Simulation summary

According to DFT (PBE), Ge5C3 (P-43m) (-2% uniaxial strain along [001]) has a lowest optical phonon at the zone centre (negative if imaginary) of 135.1 cm⁻¹.
According to DFT (PBEsol), cubic rubidium molybdate (#227) has a lowest optical phonon at the zone centre (negative if imaginary) of 29.25 cm⁻¹, a mean electronic relative permittivity of 2.891, a long-wavelength refractive index (mean over directions) of 1.700 and a birefringence (extraordinary less ordinary index) of 0.000.
At the PET-MAD-S 1.6 (machine-learned potential) level, rhombohedral TaNb₂C₃ (#155) (+3% uniaxial strain along [0001], other dimensions held) shows a lowest optical phonon at the zone centre (negative if imaginary) of 123.6 cm⁻¹.
At the PET-OMAD-S+D3(BJ) (machine-learned potential) level, alpha-quartz silica (#154) (+2% biaxial strain in the (0001) plane) shows a lowest optical phonon at the zone centre (negative if imaginary) of 122.4 cm⁻¹.
At the DFT (PBE) level, spinel MnIn₂O₄ (+1.5% biaxial strain in the (001) plane) shows a lowest optical phonon at the zone centre (negative if imaginary) of 76.07 cm⁻¹.
At the DFT (PBE) level, rhombohedral GaBAsSb (#160) shows a lowest optical phonon at the zone centre (negative if imaginary) of 27.50 cm⁻¹.
According to SevenNet-0 (machine-learned potential), a sheet of HfS2 (+1.5% biaxial strain in its plane) has a lowest optical phonon at the zone centre (negative if imaginary) of 139.4 cm⁻¹.
At the SevenNet-0 (machine-learned potential) level, tetragonal Pb₂ZrSnO₆ (#87) shows a lowest optical phonon at the zone centre (negative if imaginary) of -84.03 cm⁻¹.